Calculated properties

[HSE] C4 Mo1 Nb2 Ta1 in Cm, monoclinic, +5.4% shear strain between [100] and [010]: calculated electronic band gap = 0.00 eV
[DFT-LDA] ordered Si₀.₅Sn₀.₅ in P6₃mc, hexagonal: ΔHf = 0.15 eV atom⁻¹
[vdW-DF] Pb3 S2 Se2 Zn1 in P3m1, trigonal (remark: doubtful: it relaxed to a cell whose proportions differ from the given one's by over 8%): calculated smallest direct gap = 1.540 eV
[HSE06+D3] C₆H₂B₂Cl₂O₄ in P1̄, triclinic, at 6 GPa: calculated smallest direct gap = 4.325 eV
[r2SCAN-L] GaAl3AsSb3 in P3m1, +2% biaxial strain in the (10-10) plane, other dimensions held (remark: doubtful: the k-mesh, or the interpolation on it, may be too coarse): near-Fermi-level density of states (DOS, window half-width ≈ 0.2 eV) = 0.027 states/eV per atom
[GGA-PBEsol] Ir4 Mn1 in R3̄m, rhombohedral (remark: not the ground state): volume = 13.5 Å³ per atom
[r²SCAN] infinite-layer SrCuO₂ in P4/mmm, tetragonal, +0.75% uniaxial strain along [001]: near-Fermi-level density of states (DOS, window half-width ≈ 0.2 eV) = 0.173 states/eV per atom, average vF = 6.934 10⁵ m/s, energy difference ΔE with respect to the unstrained lattice = 0.379 meV atom⁻¹, uniaxial stress σ (positive in tension) = 1.242 GPa
[PBEsol+DMFT] Ca3 Fe2 Nb1 S9 in P3̄m1, trigonal: max. long-lived d moment (PM state) = 2.639 μB, max. d-shell μ_inst = 2.885 μB